Simulation summary

Formula & System & Functional & Remark & Polar displacement of the metals along the metal-oxygen chain axis [Å] \\
\hline
an NbOI2-type monolayer of TaOF2 & relaxed from a polar start & LDA & the same calculation in r2SCAN+rVV10 missed its lab check; rough, as the gap is nearly or fully closed; it has no polar well & 0.000 \\
an NbOI2-type monolayer of NbOCl2 & at -1% biaxial strain, relaxed from a polar start & LDA & the same calculation in r2SCAN+rVV10 missed its lab check; it has no polar well & 0.000 \\
an NbOI2-type monolayer of NbOBr2 & at +2% strain along the halogen-bridged axis with the other axis held, relaxed from a polar start & LDA & the same calculation in r2SCAN+rVV10 missed its lab check; it has no polar well & 0.000 \\